First-principles data

At the PET-OMat-S+D3(BJ) (machine-learned potential) level, Cu3TaTeSe3 (space group R3m) shows a shear modulus (Hill average) of 23.68 GPa, a Young's modulus (Hill average) of 58.71 GPa, a highest zone-centre vibration of the computed cell of 269.8 cm⁻¹ and an energy of mixing from Cu3TaTe4 and Cu3TaSe4 in the P-43m structure of -2.072 meV/atom.

At the MACE-MPA-0 (machine-learned potential) level, Ni$_{4}$AuCuSn$_{2}$ (space group R-3m, rhombohedral) shows a shear modulus (Hill average) of 26.57 GPa, a Young's modulus (Hill average) of 75.38 GPa, an elastic constant C11 of 238.5 GPa, an elastic constant C12 of 125.9 GPa, an elastic constant C13 of 106.5 GPa and an elastic constant C33 of 233.7 GPa.